- Ce2MgNi2 [P4/mbm]: r2SCAN meta-GGA orbital-resolved DOS at E_F for Ce 5d (eV⁻¹ per Ce atom) 0.80, orbital-resolved DOS at E_F for Ce 4f (eV⁻¹ per Ce atom) 1.80, orbital-resolved DOS at E_F for Ni 3d (eV⁻¹ per Ni atom) 0.20
- ScMnPt2 [Pmmm]: r2SCAN meta-GGA orbital-resolved DOS at E_F for Sc 3d (eV⁻¹ per Sc atom) 0.31, orbital-resolved DOS at E_F for Mn 3d (eV⁻¹ per Mn atom) 0.22, orbital-resolved DOS at E_F for Pt 5d (eV⁻¹ per Pt atom) 0.15
- LaRhPdSnAs [P4/nmm]: r2SCAN meta-GGA orbital-resolved DOS at E_F for La 5d (eV⁻¹ per La atom) 0.60, orbital-resolved DOS at E_F for La 4f (eV⁻¹ per La atom) 0.081, orbital-resolved DOS at E_F for Rh 4d (eV⁻¹ per Rh atom) 0.41, orbital-resolved DOS at E_F for Pd 4d (eV⁻¹ per Pd atom) 0.28, orbital-resolved DOS at E_F for Sn 5s (eV⁻¹ per Sn atom) 0.033, orbital-resolved DOS at E_F for Sn 5p (eV⁻¹ per Sn atom) 0.57
- BaLa4S6 [Cmcm]: r2SCAN+rVV10 orbital-resolved DOS at E_F for Ba 5d (eV⁻¹ per Ba atom) 0.075, orbital-resolved DOS at E_F for La 5d (eV⁻¹ per La atom) 0.64, orbital-resolved DOS at E_F for La 4f (eV⁻¹ per La atom) 0.12, orbital-resolved DOS at E_F for S 3p (eV⁻¹ per S atom) 0.053
- RuZnSi4 [I4/mcm]: r2SCAN meta-GGA orbital-resolved DOS at E_F for Ru 4d (eV⁻¹ per Ru atom) 0.074, orbital-resolved DOS at E_F for Zn 3d (eV⁻¹ per Zn atom) 0.002, orbital-resolved DOS at E_F for Si 3p (eV⁻¹ per Si atom) 0.053
- CaAgAu2Zn4 [R-3m]: r2SCAN meta-GGA orbital-resolved DOS at E_F for Ca 3d (eV⁻¹ per Ca atom) 0.45, orbital-resolved DOS at E_F for Ag 4d (eV⁻¹ per Ag atom) 0.030, orbital-resolved DOS at E_F for Au 5d (eV⁻¹ per Au atom) 0.063, orbital-resolved DOS at E_F for Zn 3d (eV⁻¹ per Zn atom) 0.005
- Ti4BBi2 [I4/m]: r2SCAN meta-GGA orbital-resolved DOS at E_F for Ti 3d (eV⁻¹ per Ti atom) 0.79, orbital-resolved DOS at E_F for B 2p (eV⁻¹ per B atom) 0.029, orbital-resolved DOS at E_F for Bi 6s (eV⁻¹ per Bi atom) 0.009, orbital-resolved DOS at E_F for Bi 6p (eV⁻¹ per Bi atom) 0.19
- Ru2ZnSi [Cmcm]: r2SCAN meta-GGA orbital-resolved DOS at E_F for Ru 4d (eV⁻¹ per Ru atom) 0.66, orbital-resolved DOS at E_F for Zn 3d (eV⁻¹ per Zn atom) 0.015, orbital-resolved DOS at E_F for Si 3p (eV⁻¹ per Si atom) 0.095
- La2Rh4In3 [Cmce]: r2SCAN meta-GGA orbital-resolved DOS at E_F for La 5d (eV⁻¹ per La atom) 0.31, orbital-resolved DOS at E_F for La 4f (eV⁻¹ per La atom) 0.064, orbital-resolved DOS at E_F for Rh 4d (eV⁻¹ per Rh atom) 0.36, orbital-resolved DOS at E_F for In 5s (eV⁻¹ per In atom) 0.066, orbital-resolved DOS at E_F for In 5p (eV⁻¹ per In atom) 0.35
- WCrB2 [I41md]: r2SCAN meta-GGA orbital-resolved DOS at E_F for W 5d (eV⁻¹ per W atom) 0.47, orbital-resolved DOS at E_F for Cr 3d (eV⁻¹ per Cr atom) 1.11, orbital-resolved DOS at E_F for B 2p (eV⁻¹ per B atom) 0.096
- NiAuZn [I4mm]: r2SCAN meta-GGA orbital-resolved DOS at E_F for Ni 3d (eV⁻¹ per Ni atom) 0.55, orbital-resolved DOS at E_F for Au 5d (eV⁻¹ per Au atom) 0.087, orbital-resolved DOS at E_F for Zn 3d (eV⁻¹ per Zn atom) 0.009
- Ca2Ga2Sn [Cmmm]: r2SCAN meta-GGA orbital-resolved DOS at E_F for Ca 3d (eV⁻¹ per Ca atom) 0.30, orbital-resolved DOS at E_F for Ga 4s (eV⁻¹ per Ga atom) 0.052, orbital-resolved DOS at E_F for Ga 4p (eV⁻¹ per Ga atom) 0.38, orbital-resolved DOS at E_F for Sn 5s (eV⁻¹ per Sn atom) 0.068, orbital-resolved DOS at E_F for Sn 5p (eV⁻¹ per Sn atom) 0.38
- NbRhGe [Pnma]: r2SCAN meta-GGA orbital-resolved DOS at E_F for Nb 4d (eV⁻¹ per Nb atom) 0.30, orbital-resolved DOS at E_F for Rh 4d (eV⁻¹ per Rh atom) 0.23, orbital-resolved DOS at E_F for Ge 4s (eV⁻¹ per Ge atom) 0.003, orbital-resolved DOS at E_F for Ge 4p (eV⁻¹ per Ge atom) 0.043
- Zr8In [I4/mmm]: r2SCAN meta-GGA orbital-resolved DOS at E_F for Zr 4d (eV⁻¹ per Zr atom) 0.93, orbital-resolved DOS at E_F for In 5s (eV⁻¹ per In atom) 0.077, orbital-resolved DOS at E_F for In 5p (eV⁻¹ per In atom) 0.29
- Zn2MnAl3S8 [R-3m]: r2SCAN meta-GGA orbital-resolved DOS at E_F for Zn 3d (eV⁻¹ per Zn atom) 0.006, orbital-resolved DOS at E_F for Mn 3d (eV⁻¹ per Mn atom) 0.67, orbital-resolved DOS at E_F for Al 3p (eV⁻¹ per Al atom) 0.005, orbital-resolved DOS at E_F for S 3p (eV⁻¹ per S atom) 0.18
- ScZr2 [C2/c]: r2SCAN meta-GGA orbital-resolved DOS at E_F for Sc 3d (eV⁻¹ per Sc atom) 0.85, orbital-resolved DOS at E_F for Zr 4d (eV⁻¹ per Zr atom) 0.81
- Cu4Au3Zn4 [Immm]: r2SCAN meta-GGA orbital-resolved DOS at E_F for Cu 3d (eV⁻¹ per Cu atom) 0.075, orbital-resolved DOS at E_F for Au 5d (eV⁻¹ per Au atom) 0.064, orbital-resolved DOS at E_F for Zn 3d (eV⁻¹ per Zn atom) 0.007
- FeCuSb2 [P-3m1]: r2SCAN meta-GGA orbital-resolved DOS at E_F for Fe 3d (eV⁻¹ per Fe atom) 0.86, orbital-resolved DOS at E_F for Cu 3d (eV⁻¹ per Cu atom) 0.17, orbital-resolved DOS at E_F for Sb 5s (eV⁻¹ per Sb atom) 0.041, orbital-resolved DOS at E_F for Sb 5p (eV⁻¹ per Sb atom) 0.38
- Sc3AgC [Imma]: r2SCAN meta-GGA orbital-resolved DOS at E_F for Sc 3d (eV⁻¹ per Sc atom) 1.24, orbital-resolved DOS at E_F for Ag 4d (eV⁻¹ per Ag atom) 0.060, orbital-resolved DOS at E_F for C 2p (eV⁻¹ per C atom) 0.13
- Ni3VSe3S [R3m]: r2SCAN meta-GGA orbital-resolved DOS at E_F for Ni 3d (eV⁻¹ per Ni atom) 0.60, orbital-resolved DOS at E_F for V 3d (eV⁻¹ per V atom) 0.26, orbital-resolved DOS at E_F for Se 4p (eV⁻¹ per Se atom) 0.16, orbital-resolved DOS at E_F for S 3p (eV⁻¹ per S atom) 0.13
- Ag4Zn4In [I4/mmm]: r2SCAN meta-GGA orbital-resolved DOS at E_F for Ag 4d (eV⁻¹ per Ag atom) 0.038, orbital-resolved DOS at E_F for Zn 3d (eV⁻¹ per Zn atom) 0.005, orbital-resolved DOS at E_F for In 5s (eV⁻¹ per In atom) 0.076, orbital-resolved DOS at E_F for In 5p (eV⁻¹ per In atom) 0.49
- La8CoIn3 [P63mc]: r2SCAN meta-GGA orbital-resolved DOS at E_F for La 5d (eV⁻¹ per La atom) 0.31, orbital-resolved DOS at E_F for La 4f (eV⁻¹ per La atom) 0.047, orbital-resolved DOS at E_F for Co 3d (eV⁻¹ per Co atom) 0.24, orbital-resolved DOS at E_F for In 5s (eV⁻¹ per In atom) 0.011, orbital-resolved DOS at E_F for In 5p (eV⁻¹ per In atom) 0.20
- YFe6In6 [Immm]: r2SCAN meta-GGA orbital-resolved DOS at E_F for Y 4d (eV⁻¹ per Y atom) 0.69, orbital-resolved DOS at E_F for Fe 3d (eV⁻¹ per Fe atom) 0.82, orbital-resolved DOS at E_F for In 5s (eV⁻¹ per In atom) 0.030, orbital-resolved DOS at E_F for In 5p (eV⁻¹ per In atom) 0.24
- TiNb4Mo [P-3m1]: r2SCAN meta-GGA orbital-resolved DOS at E_F for Ti 3d (eV⁻¹ per Ti atom) 1.52, orbital-resolved DOS at E_F for Nb 4d (eV⁻¹ per Nb atom) 1.06, orbital-resolved DOS at E_F for Mo 4d (eV⁻¹ per Mo atom) 0.91
- SmRh2Sn4 [Pnma]: r2SCAN meta-GGA orbital-resolved DOS at E_F for Sm 5d (eV⁻¹ per Sm atom) 0.39, orbital-resolved DOS at E_F for Rh 4d (eV⁻¹ per Rh atom) 0.29, orbital-resolved DOS at E_F for Sn 5s (eV⁻¹ per Sn atom) 0.052, orbital-resolved DOS at E_F for Sn 5p (eV⁻¹ per Sn atom) 0.18
- Ca2Ni6AlSi [R-3]: r2SCAN meta-GGA orbital-resolved DOS at E_F for Ca 3d (eV⁻¹ per Ca atom) 0.23, orbital-resolved DOS at E_F for Ni 3d (eV⁻¹ per Ni atom) 0.75, orbital-resolved DOS at E_F for Al 3p (eV⁻¹ per Al atom) 0.32, orbital-resolved DOS at E_F for Si 3p (eV⁻¹ per Si atom) 0.52
- YbNi2Si2 [I4/mmm]: r2SCAN meta-GGA orbital-resolved DOS at E_F for Yb 5d (eV⁻¹ per Yb atom) 0.59, orbital-resolved DOS at E_F for Yb 4f (eV⁻¹ per Yb atom) 2.44, orbital-resolved DOS at E_F for Ni 3d (eV⁻¹ per Ni atom) 0.73, orbital-resolved DOS at E_F for Si 3p (eV⁻¹ per Si atom) 0.39
- CoIn2Sn [Cmcm]: r2SCAN meta-GGA orbital-resolved DOS at E_F for Co 3d (eV⁻¹ per Co atom) 0.54, orbital-resolved DOS at E_F for In 5s (eV⁻¹ per In atom) 0.056, orbital-resolved DOS at E_F for In 5p (eV⁻¹ per In atom) 0.24, orbital-resolved DOS at E_F for Sn 5s (eV⁻¹ per Sn atom) 0.028, orbital-resolved DOS at E_F for Sn 5p (eV⁻¹ per Sn atom) 0.22
- Ba4Pt2I [R-3m]: r2SCAN+rVV10 orbital-resolved DOS at E_F for Ba 5d (eV⁻¹ per Ba atom) 0.55, orbital-resolved DOS at E_F for Pt 5d (eV⁻¹ per Pt atom) 0.032, orbital-resolved DOS at E_F for I 5p (eV⁻¹ per I atom) 0.042
- Sc3Sn4 [Cmcm]: r2SCAN meta-GGA orbital-resolved DOS at E_F for Sc 3d (eV⁻¹ per Sc atom) 0.61, orbital-resolved DOS at E_F for Sn 5s (eV⁻¹ per Sn atom) 0.019, orbital-resolved DOS at E_F for Sn 5p (eV⁻¹ per Sn atom) 0.18
- Mg3Pd2PtGa3 [P-62m]: r2SCAN meta-GGA orbital-resolved DOS at E_F for Pd 4d (eV⁻¹ per Pd atom) 0.11, orbital-resolved DOS at E_F for Pt 5d (eV⁻¹ per Pt atom) 0.14, orbital-resolved DOS at E_F for Ga 4s (eV⁻¹ per Ga atom) 0.076, orbital-resolved DOS at E_F for Ga 4p (eV⁻¹ per Ga atom) 0.38
- Rh3PdB2 [Pm]: r2SCAN meta-GGA orbital-resolved DOS at E_F for Rh 4d (eV⁻¹ per Rh atom) 1.11, orbital-resolved DOS at E_F for Pd 4d (eV⁻¹ per Pd atom) 0.46, orbital-resolved DOS at E_F for B 2p (eV⁻¹ per B atom) 0.12